Computed values

RhTi2 (I4/mmm) by SCAN (remark: doubtful: it includes the strain energy of another functional's geometry) -> formation energy -0.74 eV/atom